Crystal & System & Theory & Remark & Binding energy (positive if bound) relative to interstitial H 3.8 Å into the amorphous HfO2 (Fermi level at the CBM of amorphous HfO2) [eV] \\
\hline
O-deficient site (V_O) with added H close to the a-HfO$_2$/a-SiO$_2$ interface & 2.0 Å into the amorphous HfO2 from interface 1 & DFT-r2SCAN & one site in one model; includes a wider rearrangement of the stack; not checked against measurements & -0.32 \\